We ran HSE06 on r²SCAN geometries on the nearest metal to an H on metal at interstitial H (charge -1) in a-In-Ga-O (cation ratio In:Ga = 2:1) (remark: such values missed their lab check, which had only other elements; a learned potential made the glass; some sites include a lasting rearrangement of the glass; most sites probably have a lower form) and found that its average absolute ¹¹⁵In quadrupole coupling constant C_Q over 6 sites occupied by In is 233 MHz, its lower end of the range of ¹¹⁵In C_Q magnitudes at 6 indium sites is 126 MHz, its ¹¹⁵In quadrupole coupling e²qQ/h (C_Q), largest magnitude among 6 sites occupied by In is 401 MHz and its 1σ scatter of absolute ¹¹⁵In C_Q values over 6 sites occupied by In is 105 MHz.